| crystal | case | theory | remark | result |
|---|---|---|---|---|
| a-HfO$_2$ with an OH site density of 6.7 sites/nm² | reaction O-H* + Hf(NMe2)4 → O-Hf(NMe2)3* + HNMe2 (Hf(NMe2)4 = tetrakis(dimethylamido)hafnium) at a full inhibitor layer of 1-hexyne (bound by BuCCH + OH* → C6H9* + H2O; 5.0 per nm²), in-plane cell area 1.19 nm², pressure of the gas 10 Pa | transition-state theory on rev-vdW-DF2//r2SCAN+rVV10 | not checked against measurements; from a constrained structure, not a true saddle; one patch of a glass that a learned potential made; with estimated vibrations | log10 of the rate constant from the adsorbed state in s⁻¹ at 250 °C -46.0 |
| clean (111) facet of Cu | reaction [C2H3O2]* + Hf(OiPr)4 → OiPr* + [C2H3O2]Hf(OiPr)3* (Hf(OiPr)4 = tetraisopropoxohafnium) at a full inhibitor layer of acetic acid (bound by AcOH → C2H3O2* + ½ H2; 6.7 per nm²), in-plane cell area 1.48 nm², pressure of the gas 10 Pa | transition-state theory on r2SCAN+rVV10 | not checked against measurements; a lower path may exist; a product has no bond to the surface, and might desorb; with estimated vibrations | log10(net TOF / s⁻¹) at 150 °C, without competing reactions -25.4; log10(net TOF / s⁻¹) at 250 °C, without competing reactions -21.4; log10(net TOF / s⁻¹) at 350 °C, without competing reactions -18.6 |
| non-crystalline Si$_3$N$_4$ with 4.3 surface NH$_2$ and 4.3 surface NH per square nanometer | MoCl5 adsorbed on a full inhibitor layer of phenol (bound by phenol → C6H5O* + H*; 1.7 per nm²), slab cell with a surface area of 1.16 nm² | rev-vdW-DF2//r2SCAN+rVV10 | not checked against measurements; one patch of a glass that a learned potential made; the slab has a lower form | non-dissociative adsorption energy (negative if bound) -1.40 eV |
| bare W(110) | (diisopropylamino)silane adsorbed on a full inhibitor layer of aniline (bound by aniline → C6H6N* + ½ H2; 2.7 per nm²), less one molecule per cell,, 1.48 nm² cell, gas at 10 Pa | transition-state theory on optB88-vdW//r2SCAN+rVV10 | not checked against measurements; with estimated vibrations | log10 of the equilibrium fractional coverage by the intact molecule at 250 °C, ignoring reactions 0.0 |
| clean (0001) facet of Ru | reaction Ru(tmm)(CO)3 → Ru(tmm)(CO)2* + CO* (Ru(tmm)(CO)3 = tricarbonyl(trimethylenemethane)ruthenium) at a full inhibitor layer of 1,2-ethanedithiol (bound by ethanedithiol → C2H5S2* + ½ H2; 3.2 per nm²), in-plane cell area 1.57 nm², pressure of the gas 10 Pa | transition-state theory on rev-vdW-DF2//r2SCAN+rVV10 | not checked against measurements; from a constrained structure, not a true saddle; the inhibitors move aside, over an unknown barrier; the top may be a constrained point on the way into the layer; with estimated vibrations | Arrhenius E$_a$ of the reaction from the adsorbed state at 250 °C 0.24 eV; log10 of the rate constant from the adsorbed state in s⁻¹ at 250 °C 10.5; log10 of the back-reaction rate constant in s⁻¹ at 250 °C 3.3; log10 of forward reaction events per site per second at 250 °C, disregarding the reverse reaction -0.6 |
| a-SiO$_2$ with an OH site density of 4.1 sites/nm² | dicarbonyl(methylcyclopentadienyl)(nitrosyl)molybdenum adsorbed on a full inhibitor layer of (dimethylamino)trimethylsilane (bound by SiMe3(NMe2) + H* → SiC3H9* + C2H7N; 2.8 per nm²), slab cell with a surface area of 1.45 nm² | ωB97M-V//r2SCAN+rVV10 | not checked against measurements; one patch of a glass that a learned potential made; the slab has a lower form | non-dissociative adsorption energy (negative if bound) -0.67 eV |
| TiN (100), bare | reaction [C3H4F3S]* + Ru(tmm)(CO)3 → [C3H4F3S]Ru(tmm)(CO)2* + CO (Ru(tmm)(CO)3 = tricarbonyl(trimethylenemethane)ruthenium) at a full inhibitor layer of CF3C2H4SH (bound by CF3C2H4SH → C3H4SF3* + ½ H2; 5.6 per nm²), slab cell with a surface area of 1.78 nm² | rev-vdW-DF2//r2SCAN+rVV10 | not checked against measurements; from a constrained structure, not a true saddle | energy of the transition state with respect to the separated reactants 8.25 eV; activation barrier relative to the adsorbed state 8.47 eV |